DFT results

With RPBE, we obtain for Si substituting Al at the metastable Σ5 (310)[001] symmetrical tilt grain boundary of θ-CuAl₂ (area per solute atom of 0.91 nm²) (remark: not checked against measurements) an impurity segregation energy at the most favourable site with respect to a substitutional lattice site in bulk CuAl₂ (negative = exothermic) of -0.34 eV.